## CsPbCl<sub>3</sub> [R3m], under biaxial strain of -0.5% in the (0001) plane
SevenNet-l3i5 (machine-learned potential) results
remark: doubtful; without LO-TO splitting
highest-frequency Γ mode without LO–TO splitting: 118 cm-1

## AlCu [R-3m]
PW91 results
density of states N(E) averaged over approximately E<sub>F</sub> ± 0.2 eV: 0.305 states/eV per atom
average Fermi velocity: 9.796 10⁵ m/s